Simulation summary

Formula, Space group, Case, Method, Remark, Result
GeSiSe3, P21/c, (0 1 0) surface, r²SCAN+D4, -, surface energy per unit area 0.18 J/m2
NbLaNaKO5, P4/nmm, -, r2SCAN, -, shear modulus G 38 GPa; modulus of elasticity 98 GPa
InZnAgSe3, C2221, (3 1 0) surface, r²SCAN+rVV10, -, surface energy per unit area 0.47 J/m2
SrZnO2 (strontium zincate), Pmc21, -, HSE06, -, formation energy per atom -2.10 eV/atom
La2Rh4Zn3, Cmce, -, r2SCAN, -, ρ_calc 9.13 g/cm³; energy above the lowest-energy combination of other phases 42 meV/atom; cohesive energy Ec 4.42 eV/atom; D(EF) 0.39 per eV per atom
In4NiSr, Cmcm, "(1 1 2) surface, spin polarization neglected", r2SCAN, -, E_vac − EF 3.73 eV
Ta4SeS, P4mm, -, r²SCAN+D4, -, net spin moment 0.00 Bohr magnetons per atom
B2 AuY, -, -, r²SCAN+rVV10, -, ρ_calc 10.45 g/cm³; energy above the lowest-energy combination of other phases 36 meV/atom; cohesive energy Ec 4.98 eV/atom; D(EF) 0.50 per eV per atom
GaAuSr, P213, -, r2SCAN, -, ρ_calc 7.50 g/cm³; energy above the lowest-energy combination of other phases 25 meV/atom; cohesive energy Ec 3.39 eV/atom; D(EF) 0.23 per eV per atom
ZnSO4, Cmcm, -, r²SCAN+U, -, B0 79 GPa
Pd13Ge2, P-1, (-211) surface, r2SCAN, -, surface energy per unit area 1.50 J/m2
beta-YPS, -, "temperature: 300, mass of: Y, mass: 114.8", "Boltzmann equation in r²SCAN, with Y's mass set to 114.8", -, "directionally averaged κL at 300 K from the r2SCAN phonon BTE with one element's mass altered 8.19 W/m-K; phonon thermal conductivity κph in the highest-κ direction at 300 K, from the Boltzmann equation with r2SCAN and a modified mass for one element 10.51 W/m-K; smallest principal component of the lattice thermal conductivity tensor at 300 K from the Boltzmann transport equation with r²SCAN and a modified mass for one element 5.93 W/m-K; lattice thermal conductivity anisotropy κ_max/κ_min at 300 K with one element's mass changed (BTE, r2SCAN) 1.77; orientationally averaged lattice thermal conductivity κl at 300 K with monoisotopic elements and mass substitution on one species (Peierls–Boltzmann equation, r2SCAN) 8.20 W/m-K; mean relative phonon linewidth at 300 K (BTE, r2SCAN, one element's mass changed) 1.70 %"
CaFeO2, P-421m, -, r2SCAN, -, net spin moment 0.00 Bohr magnetons per atom
HgAg2SiSe3S, Cm, (1 1 0) surface, r2SCAN, -, surface energy per unit area 0.27 J/m2
Ta3HfC2, P-3m1, -, r2SCAN, -, mean interband contribution to Im ε between 800 and 2500 nm 36.7; ⟨σ_abs⟩/V over the 700–1350 nm band for a small sphere in H₂O 5.47 μm² per μm³; ⟨σ_abs⟩/V over the 400–700 nm band for a small sphere in H₂O 13.6 μm² per μm³
CoMoB2, Pnma, (0 0 1) surface, r2SCAN, -, surface energy per unit area 2.49 J/m2
CdAl4O7, C2/c, -, r2SCAN, without LO-TO splitting, highest phonon wavenumber at q = 0 (without LO–TO splitting) 926 cm⁻¹
Pb5Zr2Ti3O15 (PZT 40/60), Pmm2, -, r2SCAN, -, formation energy per atom -2.60 eV/atom
CrB-type AlHf, Cmcm, -, "Eliashberg theory (on r²SCAN's linear response, with PBEsol's spin-orbit correction)", -, "γ (r2SCAN, with SOC correction if any) 3.45 mJ/(mol K²); Tc (anisotropic Eliashberg, r2SCAN, any SOC correction included) 0.4 K; electron-phonon coupling constant 0.42; r2SCAN superconducting transition temperature from isotropic Eliashberg theory including any spin-orbit correction 0.4 K; defect-free London length λL calculated with r2SCAN, including the spin-orbit correction if any 50 nm; ξ0 (clean limit, r2SCAN + any SOC correction) 1456 nm"
Hg3Te2Se, Imm2, -, r²SCAN+rVV10, -, formation energy per atom -0.18 eV/atom
Sn2Cu2La3, Immm, -, r²SCAN+rVV10, -, maximum local magnetic moment 0.13 Bohr magnetons; μ_0M_s 0.05 T; abs(P(EF)) 41 %
RuSb12O20, I23, -, "r²SCAN, without spin-orbit coupling, over all directions", -, electron effective mass 5.25 m_e
Sn3Ti2O10, Cmm2, -, DD-r²SCANH with spin-orbit coupling, -, computed energy gap 4.23 eV
Cd2SeS, P-4m2, -, HSE06, -, net spin moment 0.00 Bohr magnetons per atom